Simulation summary

* aqueous conversion of [Pb(C3H3O4)(H2O)3]⁺ (roughly square pyramidal, singlet, ligand bound by 2 carboxyl O, protonated at carboxyl O) to [Pb(C3H3O4)(H2O)5]⁺ (capped trigonal prismatic, singlet, ligand bound by 2 carboxyl O, protonated at carboxyl O), balanced by liquid water; ligand, in any protonation state: malonate: ωB97M-V/SMD//B3LYP-D4 with no outer waters (remark: not checked against measurements) ΔG⦵ at 25 °C 13.2 kJ/mol
* gaseous MnH(CO)3, name: tricarbonylhydridomanganese: binary-encounter-Bethe (BEB) theory on G0W0 levels//ωB97X-D3(BJ) (remark: not checked against measurements; a ground state's spin is unsure) electron collisional ionisation rate coefficient in a Maxwellian plasma with kT_e = 2 eV 5.1e-16 m³/s, electron collisional ionisation rate coefficient in a Maxwellian plasma with kT_e = 3 eV 3.1e-15 m³/s, electron collisional ionisation rate coefficient in a Maxwellian plasma with kT_e = 5 eV 1.7e-14 m³/s, electron collisional ionisation rate coefficient in a Maxwellian plasma with kT_e = 10 eV 8.6e-14 m³/s
* fluorinated monoclinic HfO2(-111), with 18.3 F per nm², then modified (O replaced by 2 F: 2.3 per nm²), recoil ejection of HfF from the surface, kick along the outward normal to the group HfF as a whole, which has 4 Hf-F and 1 Hf-O bonds to the surface and whose Hf lies 2.01 Å below the highest atom, 1.31 nm² cell at 0 K: PBEsol on r²SCAN geometries (remark: not checked against measurements) neutral HfF removal energy at frozen geometry 20.26 eV
* (001)-oriented polar orthorhombic ZrO2 (space group Pca2_1) between short-circuited titanium-terminated TiN(111) electrodes, 8 cation planes thick, rock-salt TiN strained to fit the film, abrupt single-domain model, polarization counted from cubic fluorite, with 1 O removed for each outermost cation at its top interface, polarized away from the top interface: PBEsol on r²SCAN+rVV10 geometries (remark: not checked against measurements; a band edge is near the Fermi level in r2SCAN+rVV10, so carriers may spill into the film) out-of-plane electric field in the film (negative when opposite to the polarization) -3.8 MV/cm
* bare, unpassivated (101) surface of the anatase polymorph of TiO2, As atom (bonded to 3 H, and to Ti of the surface) of intact adsorbed AsH3, areal coverage of 0.86 per square nanometer: PBEsol ΔSCF on r²SCAN+rVV10 geometries (remark: not checked against measurements) ΔE_B(As 3d5/2) relative to As bound to 3 H in AsH3(g) -0.50 eV
* isolated Co adatom on Ru(0001) covered with 0.25 ML of N: transition-state theory on PBEsol (remark: not checked against measurements; a lower route may have been missed; the added element's arrangement is assumed) rate constant k_hop(25 °C) per path, easiest direction 11000 s⁻¹, rate constant k_hop(100 °C) per path, easiest direction 610000 s⁻¹, rate constant k_hop(250 °C) per path, easiest direction 5.9e+07 s⁻¹, rate constant k_hop(400 °C) per path, easiest direction 7.5e+08 s⁻¹
* Ge (Fd-3m, cubic), Au_Ge at the 30° Shockley partial, Burgers vector 1/6⟨112⟩, line along ⟨110⟩, glide plane (111), core structure: glide set, with its core atoms paired along the line, one defect per 16.1 Å of line: HSE06 on r²SCAN geometries (remark: the same calculation in r2SCAN missed its lab check in Si; an electronic state is unsure) binding energy to the dislocation (positive = attractive) at a Fermi level 0.11 eV above the VBM 1.34 eV, binding energy to the dislocation (positive = attractive) at a Fermi level 0.61 eV above the VBM 1.45 eV
* intermediate in the aqueous cleavage of the Si-P bond of SiH2(OH)-PH2 (a cluster model of phosphorus-doped silicon) by acid hydrolysis with H3O⁺, 3 further explicit waters, etchant at 1 mol/L, direct path with no adduct; at this point: with the bond whole: ωB97M-V/SMD//B3LYP-D4 Wiberg bond index (WBI) for the Si-P bond to the departing group 0.78, IAO-derived charge of the silicon center 1.10 e, q_IAO(leaving P) 0.39 e
* pristine Mo(110), band of the bend of NH bonded to two Mo and N (the lower in wavenumber of 2 such; one mode per cell) at the reacting site after the step N2H4 → NHNH2* + H* (N2H4 dissociates at a bond to H), computational cell 1.1 nm² in area: r²SCAN+rVV10 (remark: the product may have lower forms) relative weight of the specified vibration in the band 74 %
* zircon-type ZrSiO4, H interstitial complexed with La replacing Zr, ground-state configuration in each charge state: DD-r²SCAN (remark: the pair may not be bound; not checked against measurements) trap level E_t − E_v (0/2-) 5.73 eV, pressure coefficient of the (0/-2) transition level relative to the valence band maximum 4 meV/GPa, pressure derivative of the (0/-2) level depth below the conduction-band minimum 23 meV/GPa
* amorphous indium gallium zinc oxide with an atomic ratio of In:Ga:Zn = 1:3:2, In atom (neighbours O at 2.09, 2.09, 2.15, 2.20 and 2.24 Å; nearest metal In at 3.26 Å; 4.94 Å from the defect) at an O vacancy holding one H (charge 0; as H on metal; the missing O was bonded to 1 In and 2 Ga; nearest metals Ga at 1.8 Å, Ga at 2.0 Å, In at 2.4 Å, Zn at 3.3 Å and In at 3.6 Å): r2SCAN (remark: not checked against measurements; a learned potential made the glass; this method's Ga and In couplings were 30 to 70% too small in two measured radicals; the isotropic part lacks core polarization; this form is never the stable one in HSE06) isotropic hyperfine interaction with the indium-115 nucleus 134 MHz, smallest-magnitude eigenvalue of the In-115 hyperfine matrix 132 MHz, principal value of A(¹¹⁵In) with the second-largest magnitude 133 MHz, largest-magnitude principal value of the ¹¹⁵In hyperfine tensor 138 MHz
* Si-N bond scission by aqueous HF in Si(NH2)2(OH)-NHSiH3 (a model cluster for Si3N4), 6 added explicit waters, c(etchant) = 1 mol/L, along the associative path: ωB97M-V/SMD//B3LYP-D4 (remark: this method missed its lab check; probably overstates the barrier, as another protonated group would leave first; ωB97M-V's Si-N barriers are far below those from measured etch rates) gas-phase electronic term ΔE‡_gas of the Gibbs energy of activation at 25 °C 40.2 kJ/mol, ΔΔG‡_solv (continuum model, 25 °C) 6.2 kJ/mol, zero-point component ΔE_ZPE of the Gibbs activation energy at 25 °C -7.2 kJ/mol, thermal enthalpy contribution to the Gibbs free energy of activation at 25 °C 1.0 kJ/mol, −TΔS contribution to ΔG‡ at 25 °C -4.3 kJ/mol
* amorphous SiO2 of low density, reaction Si-O + NH3 → Si-NH2 + H-O of one molecule with one Si-O bond, at one 1.63 Å bond picked for a low transition state, with the attacked Si bonded to 4 O, and the leaving O to 2 Si at an angle of 125° to the bond: transition-state theory on r²SCAN+rVV10 (remark: not checked against measurements; the glass is a bond-switching model; no tunnelling or back reaction) log10(A/s⁻¹) at 25 °C (ZPE term included in A) 14.7, lg k at 400 °C (rate constant k in s⁻¹, reactant molecule already beside the bond) 2.6, log10 of the reaction rate per bond in s⁻¹ at 400 °C, in equilibrium with the gas at 1 bar 0.0, log10(A/s⁻¹) at 400 °C (ZPE term included in A) 13.7, lg k at 900 °C (rate constant k in s⁻¹, reactant molecule already beside the bond) 7.0, log10 of the reaction rate per bond in s⁻¹ at 900 °C, in equilibrium with the gas at 1 bar 2.2
* hafnon (HfSiO4), Cu replacing Hf, spin magnetic moments of 3 and 2 μB in charge states 0 and -1, respectively: HISS (remark: the same atoms are lower as another defect; the spin is unsure) total mass-weighted distortion ΔQ (0/-1) 2.74 amu^½ Å, largest atom displacement on changing charge state, 0/-1 0.15 angstrom
* polar orthorhombic (Pca21) Hf0.5Zr0.5O2 with Sr on 6.25% of the cation sites and compensating vacancies on 3.12% of the O sites, (111) film at +2% biaxial strain, one quasi-random Hf15Zr15Sr2O62 cell: r²SCAN+rVV10 mean Hf charge state from Bader partitioning, positive for electron loss 2.73 e
* amorphous ternary oxide containing indium and zinc in a mole ratio of 5 to 1, O atom (neighbours In at 2.14 Å (which has 6 O), In at 2.21 Å (5 O), In at 2.27 Å (5 O), In at 2.36 Å (5 O); 1.92 Å from the defect) at an O vacancy (charge +2; the missing O was bonded to 2 In and 1 Zn; nearest metals In at 1.9 Å, Zn at 2.0 Å, In at 2.2 Å, In at 3.0 Å and In at 3.2 Å), spectral broadening 1 eV, measured ZnO peak used as the energy calibration standard: r²SCAN with half a core hole (remark: such values missed their lab check; a learned potential made the glass; the structure isn't a minimum in HSE06) photon energy at which the O K-edge absorption cross section first reaches 0.25 Mb 531.30 eV, E_centroid (O K-edge XAS, 528–548 eV) 537.89 eV, O K-edge NEXAFS peak position (1st of 2) 533.2 eV, photon energy of O K-edge absorption peak 2 of 2 538.9 eV
* MnCl2 (10-14), reaction Mn(N2H4)* + 2 Cl* → Mn vacancy + MnCl2(N2H4)(g) at a top Mn atom (originally bonded to 5 Cl), periodic surface cell, 1.58 nm² in area: RPBE//r²SCAN+rVV10 (remark: not checked against measurements) desorption energy (E_des) of the etch product 0.84 eV
* Ir(CH2CHCHCH)_ads → Ir_ads + CH2CHCHCH_ads on iridium (100): rev-vdW-DF2 Ir–C distance in the transition state, breaking bond 2.57 angstrom, imaginary frequency of the transition state (magnitude, rigid slab) 268 cm-1, net Bader charge of the adsorbate at the transition state -0.30 e, ZPE correction to E_a,fwd -0.01 eV
* initially adsorbate-free Al(110) slab with O added at an areal density of 17.8 nm⁻², recoil ejection of O from the surface, O knocked outward at 0° to the surface normal, no atom higher, 2 O-Al bonds to the substrate, 0.90 nm² supercell at 0 K: r²SCAN+rVV10 on r²SCAN geometries (remark: the same calculation in r2SCAN missed its lab check on differences between elements' cohesive energies) neutral O removal energy at frozen geometry 9.07 eV
* pristine Co(0001), band of the antisymmetric Mo-F stretch of F bonded to two Co and Mo (mixed with the symmetric Co-F stretch of F bonded to two Co and Mo; one mode per cell) at the reacting site after the step MoF6 → MoF5* + F*, computational cell 0.8 nm² in area: r²SCAN+rVV10 (remark: not checked against measurements; the product may have lower forms) IR band intensity per simulation cell (electric field along the surface normal) 0.2 km/mol
* bilayer of HfSSe (Se-Hf-S from the bottom) on HfSSe (S-Hf-Se from the bottom) in AbC BcA stacking, stacking written from the bottom layer up, anion sites capitalized: rev-vdW-DF2 with spin-orbit coupling (remark: not checked against measurements) absolute Γ-point VBM position (referenced to the vacuum above) -5.724 eV, VBM weight on layer 1 from the bottom 50 %, VBM weight on layer 2 from the bottom 50 %, conduction band minimum at M relative to the top vacuum level -5.263 eV, layer-projected weight of the conduction band minimum (CBM) on layer 1 from the bottom 50 %, layer-projected weight of the conduction band minimum (CBM) on layer 2 from the bottom 50 %
* diamond cubic Si (Fd-3m), Al on Si's site next to Ga on Si's site, net spin 1 μB at charge -1 and 0 μB at charge -2: HSE06 + one-dimensional multiphonon theory (remark: the pair isn't bound at some charges; from an extrapolated curve; other routes probably dominate; such values missed their lab check badly, and real capture can be far faster) hole capture cross-section σ_p at 300 K via direct multiphonon emission, defect charge q = -2 before capture 1.9e-23 cm², hole capture cross-section σ_p at 450 K via direct multiphonon emission, defect charge q = -2 before capture 5.9e-22 cm², nonradiative hole capture coefficient at 300 K, direct multiphonon emission, for a centre initially in charge state -2 2.9e-16 cm³/s, E_a(σ_p) near 300 K, q = -2 before capture 0.21 eV
* HfZrO4 (Pc, monoclinic), Co replacing Hf, polar orthorhombic phase, Hf and Zr in alternate (001) planes, charge -2, spin 3/2, about C1 symmetry, nucleus: O with 1 Zr at 2.05 Å, 1 Hf at 2.07 Å and 1 Co at 2.08 Å, 2.08 Å from the atom with the most spin: HSE06 net p-electron spin within the atom's projector augmented-wave sphere 0.023 electrons
* hydrolysis of the Si–C bond of Si(OH)3-CH3 (a low-k organosilicate cluster model) in aqueous solution, 1 further explicit water, in pure water, an alternative to the lowest path found, dissociative path: ωB97M-V/SMD//B3LYP-D4 (remark: this method missed its lab check; rough, as a constrained structure stands in for a saddle) largest free energy barrier at 25 °C measured from the reactants or any preceding minimum 223.3 kJ/mol
* ZnTe (F-43m, cubic), P replacing Te complexed with Cl replacing Te, charge 0, Cs symmetry, local vibrational mode: the 3rd highest of 9, mainly a stretch of Zn-P: r2SCAN harmonic wavenumber ν̃ 322 cm-1, harmonic mode frequency ω (64-site supercell, Brillouin zone sampled at one point) 323 cm-1
* MgZn3Se4 (P-43m), W on Mg's site, an ordered alloy: r²SCAN with HSE06 band edges (remark: such peaks were too low in GaN) photoluminescence peak energy for radiative recombination of a valence-band hole with the defect in charge state +1 1.10 eV
* amorphous indium gallium zinc oxide with an atomic ratio of In:Ga:Zn = 2:3:1, O atom (neighbours Ga at 1.84 Å (which has 5 O), Ga at 1.85 Å (4 O), In at 2.07 Å (6 O)), sample 6, generated by quenching, no defect introduced, smeared by 1 eV, energy axis anchored to the peak position measured for ZnO: LAK with a full core hole on r²SCAN geometries (remark: such values missed their lab check; a learned potential made the glass) photon energy at which the O K-edge absorption cross section first reaches 0.25 Mb 532.45 eV, E_centroid (O K-edge XAS, 528–548 eV) 538.76 eV, O K-edge NEXAFS peak position (1st of 4) 534.5 eV, photon energy of O K-edge absorption peak 2 of 4 536.1 eV, energy of the 3rd of 4 peaks in the O K-edge XAS spectrum 538.3 eV, O K-edge XAS peak position (4th of 4 peaks) 540.7 eV
* bare Pt(111) surface, O atom (bonded to Mo) of intact adsorbed MoO2Cl2, areal coverage of 0.94 per square nanometer: r²SCAN+rVV10 (remark: partly dissociated, with a bond stretched by over 18%) O–Mo bond length 1.68 angstrom, perpendicular height above the outermost heavy atom of the adsorbate-free substrate 3.6 angstrom
* a 6-atom Co cluster on β-Si3N4(10-10) with 4.5 NH2 and 4.5 NH per nm², lowest form found, unreacted with the surface: PBEsol (remark: the same calculation in r2SCAN+rVV10 missed its lab check; may include a change of the surface itself; an atom lies within the surface) energy released per atom when isolated adatoms aggregate into the cluster (positive if exothermic) 2.46 eV
* BP (F-43m, cubic), anti-phase boundary on the (112) plane, two-boundary supercell (inequivalent boundaries), periodic length 30 Å: r2SCAN (remark: not checked against measurements) ΔE_v relative to the perfect crystal 0.214 eV, conduction-band-edge shift with respect to the defect-free crystal, ΔE_CBM -0.352 eV
* 2H-MoTe2 (P63/mmc, hexagonal), Ir replacing Mo: r²SCAN+rVV10 Q_Bader(Ir), q = +1 -0.51 e, Q_Bader(Ir), q = 0 -0.50 e
* amorphous ternary oxide containing indium and gallium in a mole ratio of 1 to 5, Ga atom (bonded to 4 O; 3.84 Å from the defect) at interstitial H (charge +1; as a hydroxyl; nearest metals Ga at 2.3 Å, Ga at 2.5 Å, Ga at 2.7 Å, In at 2.9 Å and In at 3.1 Å): r2SCAN (remark: such values missed their lab check; a learned potential made the glass) ⁷¹Ga quadrupolar coupling constant C_Q 17.6 MHz, electric field gradient asymmetry parameter 0.60